Calculated properties

Q: What does PET-OMat-S+D3(BJ) (machine-learned potential) give for B3N2As (#119)?
A: The volume is 8.1 Å^3/atom.

Q: What does LDA give for ScCuSi (P63/mmc) (-0.8% biaxial strain in the (0001) plane)?
A: The volume is 14.9 Å^3/atom.